First-principles data

At the r²SCAN+rVV10 level, the Va_Al[0] defect in CaAl2S2Se2 (No. 66) (supercell of 56 atoms) shows a calculated largest eigenvalue gap in the neighborhood of the Fermi level of 1.653 eV and a calculated gap between the highest occupied and lowest unoccupied levels of 0.510 eV. According to DD-r²SCANH, the In_V defect in scheelite-type yttrium vanadate (No. 88) (substituted fraction x = 1/4) (remark: doubtful) has a calculated largest eigenvalue gap in the neighborhood of the Fermi level of 2.598 eV. Experimentally, undoped YVO4 (I41/amd) has an optical gap of 4.0 eV (absorption edge, approximate).